| Compound | Space group | Case | Theory | Remark | Result |
|---|---|---|---|---|---|
| the reaction AlBrCl2* → AlBrCl* + Cl* on Al-terminated D023-ZrAl3(110) | - | - | rev-vdW-DF2 | - | length of the breaking Al-Cl bond in the transition state 2.97 Å; magnitude of the imaginary vibrational wavenumber at the saddle point, slab kept rigid 79 cm^-1; net Bader charge of the adsorbate at the transition state -1.45 e; E_ZPE(TS) − E_ZPE(IS) -0.01 eV |
| Ni2Si | Pnma | solute In atoms, chemical potentials bounded by the elemental phases or spontaneous vacancy formation, competing compounds not considered | PBEsol on r²SCAN geometries | not checked against measurements | Q_int (equilibrium, Ni-rich, from the most stable site) 6.75 eV; Q_int (equilibrium, Si-rich, from the most stable site) 4.88 eV |
| amorphous indium gallium zinc oxide with an atomic ratio of In:Ga:Zn = 1:3:6 | - | O atom (bonded to 3 In and 1 Zn at 2.03 to 2.34 Å), sample 7, generated by quenching, no defect introduced | DFT (r2SCAN) | such values missed their lab check; a learned potential made the glass | ¹⁷O quadrupolar coupling constant C_Q 4.38 MHz; quadrupole asymmetry parameter η 0.59 |
| non-crystalline Al2O3 carrying 7.2 OH per nm² of surface | - | O atom (bonded to C and Si, and to Al of the surface) of intact adsorbed SiPh(OMe)3, surface coverage 0.45 nm⁻² | PBEsol ΔSCF on r²SCAN+rVV10 geometries | its lab check passed, but had no case like this; one small patch, and a learned potential made the glass; the surface is metastable, as it has a lower form | binding energy Eb of the oxygen 1s level with respect to the vacuum level of the surface without adsorbates (calibrated to one measured line) 538.77 eV; ΔEB(O 1s) relative to the substrate line 2.73 eV |
| InP | F-43m | Mn on In's site at the P core of the perfect 60° dislocation, Burgers vector 1/2⟨110⟩, line along ⟨110⟩, glide plane (111), core structure: glide set, with a 5/7 ring and a single period, one defect per 16.7 Å of line | DFT (r2SCAN) | this method missed its lab check in Si; the core shifts or is rebuilt, so it depends on the defects' spacing; includes the potential of a charged line, which depends on the cell | E_bind to the dislocation, positive when bound, EF at 63% of Eg from the valence band maximum, q_core = +2 and q_bulk = -1 0.23 eV; segregation energy to the dislocation for charge state +1, sign chosen so that positive means attraction 1.44 eV; segregation energy to the dislocation for charge state -1, sign chosen so that positive means attraction 0.13 eV |
| the aqueous cleavage of the Si-O bond of SiF3-OZr(OH)3 (a cluster model of a silicate of Zr) by HF2⁻ | - | 3 further explicit waters, etchant at 1 mol/L, associative path | ωB97M-V/SMD//B3LYP-D4 | this method missed its lab check; the metal has fewer neighbors than in many solids, so may react far more easily than its film; the metal may hold too few waters; forms with a further bridge, which can be much lower, were left out | activation free energy at 25 °C (largest rise from the reactants or any earlier minimum) 55.6 kJ/mol; per-bond log10 TST rate (rate in s⁻¹) for 1 M etchant at T = 25 °C 3.0 |
| amorphous indium gallium zinc oxide with an atomic ratio of In:Ga:Zn = 2:1:3 | - | Zn atom (bonded to 4 O; 3.53 Å from the defect) at interstitial H (charge -1; as H on metal; nearest metals In at 1.9 Å, In at 2.0 Å, In at 3.0 Å, Zn at 3.5 Å and Zn at 3.6 Å) | LAK on r²SCAN geometries | such values missed their lab check; a learned potential made the glass; usually not the lowest form at this charge; includes a lasting rearrangement of the glass | ⁶⁷Zn quadrupole coupling constant (C_Q) 27.9 MHz |
| amorphous indium gallium zinc oxide with an atomic ratio of In:Ga:Zn = 1:4:1 | - | In atom (bonded to 5 O at 2.03 to 2.18 Å), sample 6, generated by quenching, no defect introduced | HSE06 on r²SCAN geometries | such values missed their lab check, which had only other elements; a learned potential made the glass | ¹¹⁵In quadrupolar coupling constant C_Q 139 MHz |
| GaP | - | nearest-neighbor S_P–V_Ga pair, charge 0, spin 1, about C3v symmetry, nucleus: Ga with 4 P at 2.36 to 2.37 Å, 4.63 Å from the atom with the most spin, mean of 3 alike | PBEsol on HSE06 geometries | the isotropic part lacks core polarization | isotropic hyperfine parameter a(⁶⁹Ga) -4.57 MHz; b(⁶⁹Ga) (axial hf term, A∥ = a + 2b) -0.12 MHz |
| gaseous Ta(CH3CH(CH3)O)(N(CH3)2)4 | - | - | ωB97X-D3(BJ) | - | net dipole moment 0.96 D |
| amorphous SiO2 on an amorphous InGaZnO4 substrate (structural model 2) | - | C on O's site with added F (charge +5; 4.4 Å into the amorphous InGaZnO4 from the interface; nearest its centre are O at 1.6 Å, C at 1.8 Å and F at 1.8 Å) in a stack | PBEsol on HSE06 geometries | atoms' shifts narrowly missed their lab check; one small model of the interface; includes a wider rearrangement of the stack; an unsure alignment; atoms move off their sites | initial-state Ga 2p BE with the defect minus that without it, for one atom 3.7 Å from the defect center 0.86 eV; initial-state Ga 2p BE with the defect minus that without it, for one atom 3.9 Å from the defect center 0.52 eV; initial-state O 1s BE with the defect minus that without it, for one atom 4.2 Å from the defect center 0.73 eV; initial-state O 1s BE with the defect minus that without it, for one atom 4.4 Å from the defect center 0.71 eV; initial-state Zn 2p BE with the defect minus that without it, for one atom 4.5 Å from the defect center 0.45 eV |
| PtAl2 | Fm-3m | free-standing 1.67 nm thick (100) film, 11 atomic layers, both faces Al-terminated | DFT (r2SCAN) | - | optimized spacing between layers 1 and 2, counted from the top surface 1.306 Å; optimized spacing between layers 2 and 3, counted from the top surface 1.559 Å; optimized spacing between layers 3 and 4, counted from the top surface 1.472 Å |
| c-BN | - | nearest-neighbor C_B–C_B pair, charge -1, spin 1/2, about C1 symmetry, nucleus: N with 3 B at 1.47 to 1.49 Å, 1.95 Å from the atom with the most spin | hybrid DFT (HSE06) | this charge is never the stable one | isotropic hyperfine parameter A_iso of ¹⁴N 81.3 MHz; axial part b of the ¹⁴N hyperfine interaction (A∥ = a_iso + 2b) 15.5 MHz; ¹⁴N quadrupole coupling constant e²qQ/h -1.61 MHz; η 0.18; ∫(ρ↑ − ρ↓) dV over the atom's Voronoi cell 0.266 electrons; s-projected spin magnetization within the atom's PAW sphere 0.028 electrons |
| Si adatom on the Mo/Si-terminated (103) surface of C11b MoSi2 | - | unreconstructed surface | DFT (PBEsol) | not checked against measurements; this ideal face wouldn't be stable in equilibrium; may not be converged with the cell's size | effective formation energy for the stoichiometric composition of the bulk at 300 °C, relative to that bulk 0.06 eV |
| amorphous indium-gallium oxide (1:2 In:Ga) | - | O atom (bonded to 1 In and 3 Ga; 3.71 Å from the defect) at interstitial H (charge -1; as H on metal; nearest metals Ga at 1.5 Å, Ga at 2.5 Å, Ga at 3.0 Å, Ga at 3.1 Å and Ga at 3.3 Å) | HSE06 on r²SCAN geometries | such values missed their lab check; a learned potential made the glass; usually not the lowest form at this charge | ¹⁷O quadrupolar coupling constant C_Q 1.29 MHz |
| Al/Rh-terminated RhAl(110) with one Rh atom 4.3 Å below the surface replaced by Ir | - | - | r²SCAN+rVV10 on rescaled rev-vdW-DF2 geometries | the same calculation in rev-vdW-DF2 missed its lab check on pure metals; run without spin, though it may be magnetic | substitutional energy of Ir at the Rh site (μ_Ir and μ_Rh from the pure solids) 0.19 eV |